formula & system & method & remark & nuclear quadrupole coupling constant C_Q of ⁶⁷Zn [MHz] \\
\hline
amorphous InGaZnO4 (cooled at 270 K/ps) & Zn atom (bonded to 4 O; 2.55 Å from the defect) at an O vacancy holding one H (charge -1; as H on metal; the missing O was bonded to 1 In, 1 Ga and 2 Zn; nearest metals Ga at 1.9 Å, Zn at 2.1 Å, In at 2.3 Å, Ga at 2.4 Å and Zn at 2.5 Å) & LAK on r²SCAN geometries & such values missed their lab check; a learned potential made the glass; metals trap two of the electrons, and in HSE06 such forms are almost never as stable as charge +1; the sign means little, as η is near 1 & 46.3 \\